[PBEsol] Ga-doped polar orthorhombic Hf0.5Zr0.5O2 (Pca2₁) with Ga on 12.5% of cation sites and charge-compensating vacancies on 3.12% of O sites, (111) film at 0% biaxial strain, one quasi-random Hf14Zr14Ga4O62 cell, single domain, axis 1 the long one and 3 along the polarization as counted from fluorite (remark: not checked against measurements): e33 = -1.29 C/m², e31 = -1.44 C/m², e32 = -1.60 C/m², e15 = -0.11 C/m², e24 = 0.61 C/m²
[r2SCAN+rVV10] wurtzite GaN with Ca on 12.5% of the cation sites and compensating vacancies on 4.17% of the N sites, stress-free, one quasi-random Ga42Ca6N46 cell, single domain (remark: not checked against measurements; the gap is narrow, which makes responses unsure): e33 = 1.32 C/m², e31 = -0.32 C/m², e15 = -0.36 C/m², e31,f piezoelectric coefficient of a substrate-clamped film = -0.75 C/m²
[r2SCAN+rVV10] wurtzite GaN co-doped with Ca (16.7% of cation sites) and Hf (16.7% of cation sites), stress-free, one quasi-random Ga32Ca8Hf8N48 cell, single domain (remark: not checked against measurements): e33 = 1.42 C/m², e31 = -0.59 C/m², e15 = -0.30 C/m², e31,f piezoelectric coefficient of a substrate-clamped film = -1.31 C/m²
[PBEsol] Zn-doped polar orthorhombic ZrO2 (Pca2₁) with Zn on 3.12% of cation sites and charge-compensating vacancies on 1.56% of O sites, (111) film at -2% biaxial strain, one quasi-random Zr31ZnO63 cell, single domain, axis 1 the long one and 3 along the polarization as counted from fluorite (remark: not checked against measurements): e33 = -2.07 C/m², e31 = -1.26 C/m², e32 = -2.05 C/m², e15 = -0.19 C/m², e24 = 0.73 C/m²
[r2SCAN] In-doped polar orthorhombic HfO2 (Pca2₁) with In on 12.5% of cation sites and charge-compensating vacancies on 3.12% of O sites, stress-free, one quasi-random Hf28In4O62 cell, single domain, axis 1 the long one and 3 along the polarization as counted from fluorite (remark: not checked against measurements): e33 = -1.14 C/m², e31 = -1.65 C/m², e32 = -1.15 C/m², e15 = -0.19 C/m², e24 = 0.57 C/m²
[r2SCAN+rVV10] wurtzite GaN co-doped with Mg (16.7% of cation sites) and Hf (16.7% of cation sites), stress-free, one quasi-random Ga32Mg8Hf8N48 cell, single domain (remark: not checked against measurements): e33 = 1.66 C/m², e31 = -0.51 C/m², e15 = -0.28 C/m², e31,f piezoelectric coefficient of a substrate-clamped film = -1.25 C/m²
[PBEsol] Pca2₁ ZrO2 with Ca on 3.12% and Mo on 3.12% of the cation sites, stress-free, one quasi-random Zr30CaMoO64 cell, single domain, axis 1 the long one and 3 along the polarization as counted from fluorite (remark: not checked against measurements): e33 = -1.71 C/m², e31 = -2.16 C/m², e32 = -1.98 C/m², e15 = -0.31 C/m², e24 = 0.82 C/m²
[r2SCAN] wurtzite AlN with Sc on 41.7% of the cation sites, (0001) film at -3% biaxial strain, one quasi-random Al28Sc20N48 cell, single domain (remark: not checked against measurements): e33 = 1.52 C/m², e31 = -0.75 C/m², e15 = -0.44 C/m², e31,f piezoelectric coefficient of a substrate-clamped film = -1.55 C/m²
[LDA] polar orthorhombic (Pca21) Hf0.5Zr0.5O2 with N on 6.25% of the anion sites and compensating vacancies on 3.12% of the O sites, stress-free, one quasi-random Hf16Zr16O58N4 cell, single domain, axis 1 the long one and 3 along the polarization as counted from fluorite (remark: not checked against measurements; the polar phase is strongly distorted; functionals disagree widely): e33 = 2.02 C/m²
[r2SCAN] wurtzite AlN co-doped with In (4.17% of cation sites) and Y (4.17% of cation sites), stress-free, one quasi-random Al44In2Y2N48 cell, single domain (remark: not checked against measurements): e33 = 1.51 C/m², e31 = -0.60 C/m², e15 = -0.33 C/m², e31,f piezoelectric coefficient of a substrate-clamped film = -1.07 C/m²
[HSE06] polar orthorhombic (Pca21) Hf0.5Zr0.5O2 with Ga on 18.8% of the cation sites and compensating vacancies on 4.69% of the O sites, stress-free, one quasi-random Hf13Zr13Ga6O61 cell, single domain, axis 1 the long one and 3 along the polarization as counted from fluorite (remark: not checked against measurements): e33 = -1.60 C/m², e31 = -1.49 C/m², e32 = -1.12 C/m², e15 = -0.18 C/m², e24 = 0.34 C/m²
[r2SCAN] polar orthorhombic (Pca21) Hf0.25Zr0.75O2 with uncompensated vacancies on 1.56% of the O sites, stress-free, one quasi-random Zr24Hf8O63 cell, single domain, axis 1 the long one and 3 along the polarization as counted from fluorite (remark: not checked against measurements): e33 = -1.60 C/m², e31 = -1.78 C/m², e32 = -1.74 C/m², e15 = -0.27 C/m², e24 = 0.70 C/m²
[r2SCAN] polar orthorhombic (space group No. 29) ZrO2 co-substituted with La (12.5% of cation sites) and Ti (6.25% of cation sites) plus compensating O-site vacancies (3.12% of O sites), stress-free, one quasi-random Zr26La4Ti2O62 cell, single domain, axis 1 the long one and 3 along the polarization as counted from fluorite (remark: not checked against measurements; the polar phase is strongly distorted; functionals disagree widely): e33 = 0.00 C/m²
[PBEsol] polar orthorhombic HfO2 with Sn substituting for 6.25% of the cations, stress-free, one quasi-random Hf30Sn2O64 cell, single domain, axis 1 the long one and 3 along the polarization as counted from fluorite (remark: not checked against measurements): e33 = -1.53 C/m², e31 = -1.94 C/m², e32 = -1.50 C/m², e15 = -0.30 C/m², e24 = 0.60 C/m²
[r2SCAN] Al-doped polar orthorhombic HfO2 (Pca2₁) with Al on 12.5% of cation sites and charge-compensating vacancies on 3.12% of O sites, stress-free, one quasi-random Hf28Al4O62 cell, single domain, axis 1 the long one and 3 along the polarization as counted from fluorite (remark: not checked against measurements; a more distorted form of the stress-free polar phase is lower): e33 = -2.43 C/m², e31 = -2.36 C/m², e32 = -1.32 C/m², e15 = -0.08 C/m², e24 = 0.47 C/m²
[PBEsol] polar orthorhombic Hf0.5Zr0.5O2 (space group Pca2₁), (111) film at +3% biaxial strain, one quasi-random Hf16Zr16O64 cell, single domain, axis 1 the long one and 3 along the polarization as counted from fluorite (remark: not checked against measurements): e33 = -1.80 C/m², e31 = -3.43 C/m², e32 = -2.29 C/m², e15 = -0.56 C/m², e24 = 0.80 C/m²
[PBEsol] polar orthorhombic (Pca21) ZrO2 with Dy on 12.5% of the cation sites and compensating vacancies on 3.12% of the O sites, stress-free, one quasi-random Zr28Dy4O62 cell, single domain, axis 1 the long one and 3 along the polarization as counted from fluorite (remark: not checked against measurements; a more distorted form of the stress-free polar phase is lower): e33 = -1.02 C/m², e31 = -0.30 C/m², e32 = -1.14 C/m², e15 = 0.02 C/m², e24 = 0.82 C/m²
[r2SCAN] wurtzite GaN co-doped with Sr (12.5% of cation sites) and Hf (12.5% of cation sites), stress-free, one quasi-random Ga36Sr6Hf6N48 cell, single domain (remark: not checked against measurements): e33 = 0.87 C/m², e31 = -0.39 C/m², e15 = -0.27 C/m², e31,f piezoelectric coefficient of a substrate-clamped film = -0.74 C/m²
[r2SCAN+rVV10] Y-doped polar orthorhombic Hf0.5Zr0.5O2 (Pca2₁) with Y on 6.25% of cation sites and charge-compensating vacancies on 1.56% of O sites, (111) film at +1% biaxial strain, one quasi-random Hf15Zr15Y2O63 cell, single domain, axis 1 the long one and 3 along the polarization as counted from fluorite (remark: not checked against measurements): e33 = -1.27 C/m², e31 = -1.57 C/m², e32 = -1.61 C/m², e15 = -0.23 C/m², e24 = 0.66 C/m²
[HSE06] polar orthorhombic (space group No. 29) Hf0.5Zr0.5O2 co-substituted with Gd (6.25% of cation sites) and Ce (3.12% of cation sites) plus compensating O-site vacancies (1.56% of O sites), stress-free, one quasi-random Zr15Hf14Gd2CeO63 cell, single domain, axis 1 the long one and 3 along the polarization as counted from fluorite (remark: not checked against measurements): e33 = -1.19 C/m², e31 = -1.54 C/m², e32 = -1.48 C/m², e15 = -0.21 C/m², e24 = 0.58 C/m²
[LDA] Mg-doped polar orthorhombic HfO2 (Pca2₁) with Mg on 3.12% of cation sites and charge-compensating vacancies on 1.56% of O sites, (111) film at +3% biaxial strain, one quasi-random Hf31MgO63 cell, single domain, axis 1 the long one and 3 along the polarization as counted from fluorite (remark: not checked against measurements; functionals disagree widely): e33 = -1.08 C/m²
[HSE06] Sc-doped polar orthorhombic Hf0.5Zr0.5O2 (Pca2₁) with Sc on 18.8% of cation sites and charge-compensating vacancies on 4.69% of O sites, stress-free, one quasi-random Hf13Zr13Sc6O61 cell, single domain, axis 1 the long one and 3 along the polarization as counted from fluorite (remark: not checked against measurements; the polar phase is strongly distorted; a more distorted form of the stress-free polar phase is lower; functionals disagree widely): e33 = 0.91 C/m²
[LDA] Ga-substituted wurtzite Al0.83Sc0.17N (8.33% cation-site substitution), stress-free, one quasi-random Al36Sc8Ga4N48 cell, single domain (remark: not checked against measurements): e33 = 2.03 C/m², e31 = -0.72 C/m², e15 = -0.33 C/m², e31,f piezoelectric coefficient of a substrate-clamped film = -1.67 C/m²
[PBEsol] polar orthorhombic (Pca21) HfO2 with Ca on 6.25% of the cation sites and compensating vacancies on 3.12% of the O sites, (111) film at 0% biaxial strain, one quasi-random Hf30Ca2O62 cell, single domain, axis 1 the long one and 3 along the polarization as counted from fluorite (remark: not checked against measurements): e33 = -1.07 C/m², e31 = -1.09 C/m², e32 = -1.34 C/m², e15 = -0.17 C/m², e24 = 0.57 C/m²